Be2 Mg1 O5 Zn2 (space group Cm) by PBEsol → mean distance from Zn to its 4 nearest neighbours 1.958 Å, mean distance from Mg to its 4 nearest neighbours 1.948 Å
K2Zn2O3 (space group P21/c) by PBEsol → mean distance from Zn to its 4 nearest neighbours 2.003 Å
Mg3 N8 Si4 Zn1 (space group P1) by PBEsol → mean distance from Zn to its 4 nearest neighbours 2.054 Å
Hg3 Se1 Te4 Zn2 (space group Cm) by r²SCAN → mean distance from Zn to its 4 nearest neighbours 2.625 Å
Mg3ZnCd2O6 (space group Pm) by r²SCAN → mean distance from Zn to its 4 nearest neighbours 1.981 Å, mean distance from Cd to its 4 nearest neighbours 2.185 Å
Cd1 K4 O6 Zn3 (space group P1) by PBEsol → mean distance from Zn to its 4 nearest neighbours 2.002 Å
Cd4 Mg1 Se3 Te5 Zn3 (space group Pm) by r²SCAN → mean distance from Zn to its 4 nearest neighbours 2.601 Å, mean distance from Mg to its 4 nearest neighbours 2.674 Å
S2 Se3 Te1 Zn6 (space group Pm) by r²SCAN → mean distance from Zn to its 4 nearest neighbours 2.449 Å
Ge1 Li4 O8 Si1 Zn2 (space group Pm) by PBEsol → mean distance from Zn to its 4 nearest neighbours 1.971 Å
Cd2MgZn3O6 (space group Cm) by PBE → mean distance from Zn to its 4 nearest neighbours 2.025 Å, mean distance from Mg to its 4 nearest neighbours 1.997 Å
S3 Se2 Zn5 (space group Cm) by PBE → mean distance from Zn to its 4 nearest neighbours 2.408 Å
Mg1 O3 Zn2 (space group Cm) by r²SCAN → mean distance from Zn to its 4 nearest neighbours 1.980 Å
Cd1 Mg3 Te5 Zn1 (space group Pm) by PBEsol → mean distance from Zn to its 4 nearest neighbours 2.669 Å, mean distance from Mg to its 4 nearest neighbours 2.783 Å
K4 Mn1 Te4 Zn1 (space group I222) by PBE → mean distance from Zn to its 4 nearest neighbours 2.726 Å
Zn2Cd2S3Se (space group Cm) by PBEsol → mean distance from Zn to its 4 nearest neighbours 2.371 Å, mean distance from Cd to its 4 nearest neighbours 2.542 Å
Cd2 Mg2 O5 Zn1 (space group Cm) by PBEsol → mean distance from Zn to its 4 nearest neighbours 1.987 Å, mean distance from Cd to its 4 nearest neighbours 2.193 Å
Mg1 S2 Se3 Te1 Zn5 (space group Pm) by r²SCAN → mean distance from Zn to its 4 nearest neighbours 2.457 Å, mean distance from Mg to its 4 nearest neighbours 2.538 Å
Cd3 K4 O6 Zn1 (space group P1) by PBEsol → mean distance from Zn to its 4 nearest neighbours 1.989 Å